We ran DFT (PBEsol) on carbon hopping between interstitial positions in A-type lanthanum oxide (path: the lowest for long-range travel within one plane, charge -2) (remark: not checked against measurements) and found that its migration energy ΔE_m is 2.03 eV.
We ran HSE06 on r²SCAN geometries on an O atom (bonded to 2 In and 2 Zn; 3.37 Å from the defect) at interstitial H (charge +1; as a hydroxyl; nearest metals Zn at 2.5 Å, In at 2.6 Å, In at 2.6 Å, Zn at 2.6 Å and Zn at 2.9 Å) in a-InZnO (In:Zn = 1:1) (remark: such values missed their lab check; a learned potential made the glass; includes a lasting rearrangement of the glass) and found that its ¹⁷O quadrupole coupling constant (C_Q) is 1.55 MHz.